With harmonic transition-state theory on RPBE//rev-vdW-DF2, we obtain for the reaction Al(N(CH3)2)2I* → Al(N(CH3)2)I* + N(CH3)2* on Al-terminated D023-ZrAl3(110) a log10 k_f(200 °C) in s⁻¹ of 7.4, a log10 k_f(300 °C) in s⁻¹ of 8.5, a log10 k_f(400 °C) in s⁻¹ of 9.2, a log10 of the site-normalized backward rate constant in s⁻¹ at unit coverages, 300 °C of 2.5 and a log10 γ at 300 °C, γ = reaction probability per gas-surface collision of -0.1. Calculations on a pair made of a Ge dopant on an Y site and an O interstitial in cubic Y2O3 in Ia-3 (charge 0, spin 1/2, on the Y site with 6 O at a mean 2.28 Å, about C1 symmetry, nucleus: O with 4 Y at 2.23 to 2.42 Å and 1 O at 2.53 Å, 2.53 Å from the atom with the most spin) with DD-PBE0 on HSE06 geometries (remark: this charge is never the stable one) yield a ¹⁷O isotropic hyperfine coupling constant of -17.7 MHz, an anisotropic ¹⁷O hyperfine coupling constant b (A∥ = a + 2b) of -9.40 MHz, an oxygen-17 quadrupole coupling constant (QCC) of -1.04 MHz and an integrated spin magnetization in the atom's Voronoi volume of 0.051 electrons. With ωB97X-D3(BJ), we obtain for an intermediate in the gas-phase ligand-exchange reaction RhHCl2 + BH3 → RhH2Cl + BH2Cl (triplet, with both the old and the new bonds, off the path) a distance between the B and Cl atoms that become bonded in the reaction of 1.88 Å and a B–Cl Mayer BO (bond made in the reaction) of 0.92. With LC-ωPBE-D3(BJ)/SMD//B3LYP-D4 with no outer waters, we obtain for the reaction of [Hf(OH)2(H2O)6]²⁺ with C10H16N2O8 in water to give [Hf(C10H14N2O8)(H2O)2]²⁺ and 6 H2O (ligand, in any protonation state: ethylenediaminetetraacetate) (remark: not checked against measurements, and ωB97M-V/SMD's mean absolute error on binding constants is 9.3 log units) a base-10 logarithm of the equilibrium constant at 25 °C of 25.6. With r²SCAN+rVV10//rev-vdW-DF2, we obtain for the dissociation step *CHCC → *CHC + *C on the (100) facet of HfN terminated by both Hf and N (remark: not checked against measurements) a surface reaction energy ΔE, each adsorbate in its own cell of 1.13 eV. Calculations on an unsupported (100) film with a thickness of 0.45 nm, made of OsAl in Pm-3m (3 atomic layers, both faces Al-terminated) with PBEsol on rescaled r²SCAN geometries (remark: the relaxation wasn't fully converged) yield a highest atom-resolved magnetic moment of 0.14 μ_B, a minimum local magnetic moment (negative if antiparallel to the largest) of 0.03 μ_B and a net magnetic moment per 3-atom cell (sum of atomic moments) of 0.20 μ_B. With r²SCAN molecular dynamics, we obtain for one impact of a neutral 5 eV O atom on unsupported ML h-BN (incident along the normal, aimed at a point 0.1 Å from the highest B atom, on a line that passes 0.10 Å from B at the top and 1.38 Å from N at the top, slab at 0 K, depths below the host's highest atom, negative above it) (remark: the total energy wasn't well conserved; one trajectory, not a mean) a kinetic energy of the target slab 112.4 fs into the simulation of 2.17 eV. With r²SCAN, we obtain for Hf0.5Zr0.5O2:Lu (Pca2₁, 6.25% cation-site substitution, 1.56% of O sites vacant for charge balance) ((111) film at -2% biaxial strain, one quasi-random Hf15Zr15Lu2O63 cell, uniform polarization reversal with oxygen crossing the cation planes, through Pbcm) (remark: the same calculation in r2SCAN+rVV10 missed its lab check; real films switch at far lower fields) an intrinsic switching field from the maximum slope of the energy path, forward of 16.9 MV/cm and a homogeneous-switching coercive field from the path's steepest slope, backward of 15.7 MV/cm.